[optB88-vdW//rev-vdW-DF2] reaction Ru(tmm)(CO)3* → Ru(CH2C(CH)CH2)(CO)3* + H* on Ru(0001), tmm: trimethylenemethane (remark: the same calculation in rev-vdW-DF2 missed its lab check): transition-state energy relative to the adsorbed reactant = 0.49 eV, Ea,app (from the gas-phase reactant) = -2.73 eV
[r2SCAN+rVV10] TiO2 in the rutile structure with Zr occupying 1 of the Ti sites in 8 formula units, (110) film at -2% biaxial strain, space group Imm2 (remark: not checked against measurements; for one orientation of the dopants): normalized projection of the VBM onto O atoms = 0.97, proportion of the conduction band edge derived from titanium states = 0.92, proportion of the conduction band edge derived from oxygen states = 0.07
[HSE06 ΔSCF on r2SCAN+rVV10 geometries] hydroxylated wurtzite ZnO(0001), with 5.6 bridging OH per nm², In atom (in C2H6In; bonded to 2 C, and to 2 O of the surface) of the adsorbed product of the step O-H* + InMe3 → O-InMe2* + CH4, coverage 0.92 per nm² (remark: its lab check passed, but had no case like this; the slab has an unscreened polarization field; the slab's own field lowers the top's lines by roughly 0.2 eV against the substrate's; its calibration, in a metal, may not carry over; the product may have lower forms): In 3d5/2 XPS binding energy referred to the vacuum level of the surface before adsorption and calibrated to a single measured peak = 447.36 eV
[r2SCAN-D4//ωB97X-D3(BJ)] gas-phase dissociation GeH2(NMe3) → GeH(NMe3) + H (remark: not checked against measurements): 0 K bond dissociation energy = 2.94 eV